DFT results

Within transition-state theory on optB88-vdW//r2SCAN+rVV10 (no better than guessing on published processes), the initial uptake of (tert-butyl)phosphine with no inhibitor on dimerized Si(100) (2×1) with one Si-H bond on every dimer atom vs. a-SiO2 with [OH] = 4.1 nm⁻² (precursor pressure at the surface 10 Pa) (remark: r2SCAN+rVV10 missed its lab check on sticking probabilities; first steps on ideal surfaces, not a film's selectivity; one patch of a glass that a learned potential made; the limits are for a further step that takes 1 s or no time; the slab has a lower form; this approach missed its lab check on selectivity; uptake on SiO2 may be too low) is found to have a lower bound for the base-10 logarithm of the ratio of uptake rates on H-passivated Si versus SiO2 at 400 °C of 4.7, a lower bound for the base-10 logarithm of the ratio of uptake rates on H-passivated Si versus SiO2 at 500 °C of 2.5, a lower bound for the base-10 logarithm of the ratio of uptake rates on H-passivated Si versus SiO2 at 600 °C of 2.9, an upper bound on log10 of the ratio of the uptake rate on H-terminated Si to that on SiO2 at 400 °C of 9.1, an upper bound on log10 of the ratio of the uptake rate on H-terminated Si to that on SiO2 at 500 °C of 8.1 and an upper bound on log10 of the ratio of the uptake rate on H-terminated Si to that on SiO2 at 600 °C of 7.3.